Computed values

CF2 adsorbed on Pt(111)-(2×2)-O with 0.25 ML O in fcc hollows, molecularly adsorbed at 0.94 per nm² / rev-vdW-DF2 (remark: at best metastable, as a reacted form is lower in r2SCAN+rVV10; a bond of the surface opens) / shortest bond length between an C atom of the adsorbate and an O atom of the surface: 1.31 Å
hydroxylated α-Al2O3(0001) with 15.3 bridging OH/nm², reaction O-H* + Mn(iPr-amd)2 → O-Mn(iPr-amd)* + HiPr-amd (first ligand exchange; iPr-amd = N,N'-diisopropylacetamidinato), 1.37 nm² supercell / r2SCAN+rVV10 / new Mn-O bond length in the product: 2.17 Å
amorphous In-Ga-Zn oxide (In:Ga:Zn = 1:3:6), O atom (bonded to 1 Ga and 3 Zn; 2.46 Å from the defect) at an O vacancy with one H 4.0 Å away (charge -1; as H on metal; the missing O was bonded to 2 Ga and 2 Zn; the metals nearest to the vacant site are Ga at 1.3 Å, Zn at 1.8 Å, Zn at 2.0 Å, Zn at 3.1 Å and Ga at 3.6 Å) / HSE06 on r2SCAN geometries (remark: such values missed their lab check; a learned potential made the glass; metals trap two of the electrons, and in HSE06 such forms are almost never as stable as charge +1; includes a lasting rearrangement of the glass) / C_Q (e²qQ/h) of ¹⁷O: 1.18 MHz
amorphous Al2SiO5 network, reaction Al-O + HBr → Al-Br + H-O of one molecule with one Al-O bond, post-reaction configuration for one typical 1.81 Å bond, original first shell of the attacked Al: 4 O, of the leaving O: 3 Al at 110° and 115° to the bond / r2SCAN+rVV10 (remark: a learned potential made the glass; other bonds change too; the attacked bond doesn't fully break; the search may have missed a lower form) / Al(attacked)–O(leaving) distance: 1.82 Å / separation between the Al under attack and the incoming molecule's Br: 2.93 Å / distance between the attacking molecule's bromine and the transferring hydrogen: 2.72 Å / O···H distance (leaving atom to transferred atom): 1.00 Å
metal-ferroelectric-metal stack of (001)-oriented Pca2_1 Hf0.5Zr0.5O2 and Si-terminated CoSi2(001) at zero bias, 8 cation planes thick, ordered alloy, fluorite-type CoSi2 strained to fit the film, abrupt single-domain model, polarization counted from cubic fluorite, with 1/2 N added for each outermost cation at its top interface, polarized away from the top interface / RPBE on r2SCAN+rVV10 geometries (remark: not checked against measurements; the electrode is strained by up to 5.1%) / electron barrier shift ΔΦ_e at the upper interface (nonstoichiometric minus stoichiometric): -0.31 eV
gaseous WCl2Br2, name: dibromodichlorotungsten / G0W0@ωB97X-D3(BJ)//ωB97X-D3(BJ) (remark: not checked against measurements) / ionisation energy of occupied level 13, counted from the highest, degenerate levels grouped: 14.0 eV / ionisation energy of occupied level 14, counted from the highest, degenerate levels grouped: 14.4 eV / ionisation energy of occupied level 15, counted from the highest, degenerate levels grouped: 24.3 eV / ionisation energy of occupied level 16, counted from the highest, degenerate levels grouped: 25.2 eV
Ti5Si3 (P6_3/mcm), Ti-site Zr (ZrTi), most stable of the symmetry-inequivalent sites, chemical-potential limits from the pure elements or the onset of spontaneous vacancies, other compounds neglected / optB86b-vdW on r2SCAN geometries (remark: not checked against measurements) / dissolution energy of Zr from bulk Zr (Ti-rich): -0.12 eV / dissolution energy of Zr from bulk Zr (Si-rich): -1.36 eV
amorphous phase of In-Ga-Zn-O with 2:1:3 cation stoichiometry, O atom (bonded to 1 In and 3 Zn; 2.82 Å from the defect) at interstitial H (charge -1; as H on metal; nearest metals Zn at 1.7 Å, In at 1.8 Å, Zn at 2.7 Å, Zn at 2.8 Å and Zn at 3.0 Å) / r²SCAN (remark: such values missed their lab check; a learned potential made the glass; usually not the lowest form at this charge; includes a lasting rearrangement of the glass) / C_Q (e²qQ/h) of ¹⁷O: -3.18 MHz / η_Q: 0.77